Computed values

[r²SCAN on r²SCAN+rVV10 geometries] 2H-MoS2 (P63/mmc) with a substitutional Ru_Mo density of 7.7×10²⁰ cm⁻³ (4.17% of the Mo sublattice), bulk, supercell with neutral dopants, fixed undoped r2SCAN+rVV10 lattice, Wyckoff site symmetry mm2, spin-orbit coupling omitted (remark: not checked against measurements; another form is close in energy, and other methods may prefer it; the valence band edge is ill-defined): center of the conduction-band Ru d level relative to the valence band edge = 1.14 eV, energy above the valence band edge of the bottom of the conduction-band Ru d level = 0.88 eV, highest energy of the Ru d manifold in the CB relative to the VB edge = 1.32 eV, fractional occupancy f of the Ru d resonance in the conduction band = 0.0 %, percentage ruthenium character of the resonant Ru d level in the conduction band = 32 %